First-principles data

amorphous InGaZnO4 of low density (5.53 g/cm³), Ga atom (bonded to 4 O; to 5 O without the defect; 2.98 Å from the defect) at interstitial H (charge -1; as a hydroxyl; nearest metals Ga at 2.3 Å, Ga at 2.4 Å, Ga at 3.0 Å, Ga at 3.0 Å and Ga at 3.1 Å) by r²SCAN (remark: such values missed their lab check; a learned potential made the glass; metals trap two of the electrons, and in HSE06 such forms are almost never as stable as charge +1; includes a lasting rearrangement of the glass) -> C_Q(⁷¹Ga) -26.4 MHz, EFG asymmetry parameter η 0.03